DFT results

LAK on r2SCAN geometries gives MgZnO$_{2}$ (Pmc2₁) with 6.25% Si substitution for Mg (1.3×10²¹ cm⁻³) (ordered alloy, periodic array of neutral dopants, at the undoped r2SCAN lattice, no spin-orbit coupling) (remark: the same calculation in HSE06 missed its lab check) an optical effective mass along a (undoped host with as many electrons in rigid bands) of 0.587 m_e, an optical effective mass along b (undoped host with as many electrons in rigid bands) of 0.606 m_e and an optical effective mass along c (undoped host with as many electrons in rigid bands) of 0.596 m_e.